Simulation summary

According to HSE06, ZnPa2Si2 (space group P4/mbm, no. 127) has a computed band-gap energy of 0.00 eV.
According to HSE06, Th9La3Sb13Te3 (space group R3, no. 146) has a computed band-gap energy of 0.34 eV.
At the r2SCAN+U level, Fe12BiO19 (space group Cmcm, no. 63) shows a computed band-gap energy of 0.66 eV.
According to HSE06, ScMgRbS3 (space group Cmcm, no. 63) has a computed band-gap energy of 3.32 eV.
At the HSE06 level, Na2Si (space group P3_121, no. 152) shows a computed band-gap energy of 0.00 eV.
At the HSE06 level, Mg5P3I (space group Pmma, no. 51) shows a computed band-gap energy of 2.25 eV.
At the r²SCAN level, GaCl3 (space group R-3c, no. 167) shows a computed band-gap energy of 2.26 eV.
According to r2SCAN+rVV10, Cu3BiO4 (space group P1, no. 1) has a computed band-gap energy of 0.00 eV.
According to r2SCAN+rVV10, ScAg3Sb2 (space group R-3m) has a computed band-gap energy of 0.00 eV.
According to r2SCAN+rVV10, YZrIrO6 (space group Pca21) has a computed band-gap energy of 0.41 eV.
According to r²SCAN, CdHoLiP2 (space group P3m1, no. 156) (remark: 4f levels left out) has a computed band-gap energy of 0.00 eV.
At the r2SCAN+U+rVV10 level, RuSnNi2O6 (space group P-1, no. 2) shows a computed band-gap energy of 0.00 eV.
At the HSE06 level, ReTaBaNaO6 (space group P4_2/mmc, no. 131) shows a computed band-gap energy of 2.43 eV.
At the DD-r2SCANH with spin-orbit coupling level, ordered CsCuTe3.5Se0.5 (space group P2_1, no. 4) shows a computed band-gap energy of 1.11 eV.
At the HSE06 level, CuY2O4 (space group P2_1/c, no. 14) shows a computed band-gap energy of 2.86 eV.
According to HSE06+D3, FeY2S5 (space group P2_1/c, no. 14) has a computed band-gap energy of 1.56 eV.
At the r²SCAN level, Mo2SiO5 (space group I4_1/amd, no. 141) shows a computed band-gap energy of 1.47 eV.
At the HSE06 level, MoTeSe (space group Cm) shows a computed band-gap energy of 1.29 eV.
According to HSE06, ZnZrN2 (space group Pna21) has a computed band-gap energy of 3.74 eV.
According to HSE06, CaSr2H6 (space group P-62m, no. 189) has a computed band-gap energy of 4.15 eV.
According to HSE06+D3, V2MgSe4 (space group C2/c, no. 15) has a computed band-gap energy of 0.87 eV.
At the HSE06 level, AlPO4 (space group C2, no. 5) shows a computed band-gap energy of 7.49 eV. When AlPO4 (phase not stated) is measured, the optical gap is 8.1 eV.
According to PBE0, Mo2O5 (space group C2/c, no. 15) has a computed band-gap energy of 1.89 eV.
According to HSE06, Sr4Y4Mn2Fe3Zr3O24 (space group P21/c) has a computed band-gap energy of 0.00 eV.